Task: estimate the r2SCAN meta-GGA result for GeSi5 (P-3m1, no. 164) (+2% strain applied along the [0001] axis) (remark: without LO-TO splitting).
Answer: ω_max(Γ) 506 cm^-1

Task: estimate the TASK result for NiAs-type BaO (P6_3/mmc, no. 194) (4 GPa).
Answer: electron band mass 0.50 m_0
In experiments on BaO (phase not stated) at ambient pressure, the electron mass is 0.86 m_e (500 to 700 K, polaron, Hall mobility).

Task: estimate the PBEsol+DMFT result for Pb3FeNb2O9 (P-3m1, no. 164).
Answer: maximum long-time d-shell magnetic moment in the paramagnetic phase 3.797 Bohr magnetons and largest instantaneous d-shell magnetic moment 3.834 Bohr magnetons

Q: What does HSE06 hybrid DFT give for InAl4AsPSb3 (P1, no. 1) (P1 ordering, 80% unlike pairs)?
A: The enthalpy of formation is -0.37 eV atom⁻¹.